Q: What does HISS+SOC give for CaCdF4 (P4/mmm)?
A: The formation energy referenced to the Fm-3m phases of CaF2 and CdF2 is 1.923 meV/atom.

Q: What does WC give for Ca3CdF8 (Pm-3m)?
A: The formation energy referenced to the Fm-3m phases of CaF2 and CdF2 is 1.863 meV/atom.

Q: What does DFT-LDA give for CaCd3F8 (Pm-3m)?
A: The formation energy referenced to the Fm-3m phases of CaF2 and CdF2 is 2.677 meV/atom.